Calculations on a C atom (in C4H10O3P; bonded to 2 H and 2 C; C-C 1.52 Å) of reacted BuPO3H2 (split into C4H10O3P (on Si) and H (on O)) on dried amorphous SiO2, with strained, exposed Si and 1.4 free OH per nm² (coverage 0.69 per nm²) with PBEsol ΔSCF on r²SCAN+rVV10 geometries (remark: its lab check passed, but had no case like this; one small patch, and a learned potential made the glass; the surface is metastable, as it has a lower form; other products may be lower) yield a binding energy E_b of the carbon 1s level with respect to the vacuum level of the surface without adsorbates (calibrated to one measured line) of 290.74 eV.
Calculations on a C atom (in C3H7Cl2Si; bonded to 2 H, C and Si) of reacted Si(nPr)Cl3 (split into C3H7Cl2Si (on Hf and O) and Cl (on Hf)) on hydroxylated monoclinic HfO2(-111), with 2.3 terminal OH and 2.3 bridging OH per nm² (coverage 0.76 per nm²) with r²SCAN ΔSCF on r²SCAN+rVV10 geometries (remark: its lab check passed, but had no case like this; other products may be lower) yield a binding energy E_b of the carbon 1s level with respect to the vacuum level of the surface without adsorbates (calibrated to one measured line) of 289.27 eV.